* barium copper germanide (BaCuGe3) (I4mm), (1 0 0) facet, 9.0 Å thick layer: TM (remark: doubtful: it includes the strain energy of another functional's geometry) specific surface energy 0.83 J/m^2
* chalcopyrite silver aluminum disulfide (I-42d): SevenNet-l3i5+D3(BJ) (machine-learned potential) C44 11.98 GPa, VRH Poisson's ratio 0.410, longitudinal sound velocity vl (polycrystalline) 4.782 km/s, aggregate shear-wave velocity VS 1.869 km/s, Debye temperature (elastic) 228.9 K
* hafnium niobium nitride (Hf5NbN6) (P-6m2), O_N (site 3 of 3), substitution level 1/24: r²SCAN ΔE_sub -1.12 eV
* 12R-Ba4CeMn3O12, N_O (6-fold site), substitution level 1/36: GGA-PBEsol (remark: not the ground state) theoretical widest DOS gap near the Fermi level EF 0.590 eV, theoretical HOMO-LUMO gap 0.590 eV
* Pb3S2Se (P21/m), (010) surface, 8.4 Å film: WC electron affinity χ 3.28 eV
* ordered SrAg2Sn0.5Ge1.5 (C222), Pb_Ag (site 1 of 3), substitution level 1/12: v2-sregTM electronic DOS in a window of about ±0.4 eV centered on the Fermi energy 0.370 states/eV per atom
* FeSi2 (iron disilicide) (P4/mmm), Na_Fe, 12.5% Na doping: vdW-DF-cx electronic DOS in a window of about ±0.4 eV centered on the Fermi energy 0.419 states/eV per atom, spin polarisation in the vicinity of the Fermi level 17.62 %, M_tot per cell 1.72 μB, largest atomic spin magnetic moment 0.443 μB
* Mg-La-Cu-Zn compound MgLaCuZn (F-43m), (1 1 0) facet, 4.9 Å thick layer: HSE theoretical energy band gap 0.00 eV